First-principles data

Formula  Space group  Theory  Remark  ΔE<sub>mix</sub> vs. P21/m RbH<sub>2</sub>PO<sub>4</sub> and P21/m CsH<sub>2</sub>PO<sub>4</sub> [meV per atom]
CsRbH<sub>4</sub>P<sub>2</sub>O<sub>8</sub>  Pm  GGA-PBE  doubtful: the cell and its end members may not have kept one structure  1.778